Simulation summary

rigid-ion Morse (force field) predicts that Zr3SnO8 [I-42m] (remark: doubtful: the cell and its end members may not have kept one structure) has an energy of mixing from ZrO2 and SnO2 in the P42/nmc structure of 20.48 meV/atom.